Computed values

Compound & System & Method & Remark & Result \\
\hline
reaction Al(CH3CH(CH2)CH3)3* → Al(CH3CH(CH2)CH3)2* + CH3CH(CH2)CH3* on Al/Cu-terminated η2-CuAl(001) (axes b < c < a) & - & harmonic transition-state theory on optB88-vdW//rev-vdW-DF2 & the same calculation in rev-vdW-DF2 missed its lab check on barriers; a pose with a barely broken bond is lower & log₁₀ of the forward rate constant k$_{f}$ (s⁻¹) at 200 °C 10.7; log₁₀ of the forward rate constant k$_{f}$ (s⁻¹) at 300 °C 11.0; log₁₀ of the forward rate constant k$_{f}$ (s⁻¹) at 400 °C 11.2 \\
rs-Zn$_{0.67}$Mg$_{0.33}$O doped with 8.33 cat.% Na and compensated by V_O on 4.17% of the O sites & zero pressure, one Zn$_{28}$Mg$_{16}$Na$_{4}$O$_{46}$ SQS & DFT (LDA) & the same calculation in HSE06 missed its lab check & theoretical VBM–CBM gap (counting any defect levels) 1.22 eV \\
tetragonal (P42/nmc) Hf0.5Zr0.5O2 & clamped to the polar phase's (011) plane at -3% biaxial strain, in its own lowest orientation, one quasi-random Hf16Zr16O64 cell & DFT (r2SCAN) & the same calculation in r2SCAN+rVV10 missed its lab check; the tetragonal cell is distorted, and is tetragonal only on average & total energy relative to the ferroelectric orthorhombic (Pca2_1) film -54.8 meV per formula unit \\
an O vacancy with added N near the interface of HfO2/SiO2 on Si(001) & 0.1 Å into the amorphous SiO2 from interface 1, the upper (001) face of Si against SiO2 & TASK & one site in one model; one charge is only metastable; the same calculation in HSE06 missed its lab check & Fermi energy relative to the Si VBM at which charge states 0 and -1 are equally stable -0.16 eV \\